Computed values

[r2SCAN] Ba₂Au₂Ag₂SnGe₃ (C2) (remark: doubtful: the cell and its end members may not have kept one structure): energy of mixing ΔE_mix (reference states: BaAuAgGe₂ and BaAuAgSn₂, both in space group I4̄m2) = -3.642 meV/atom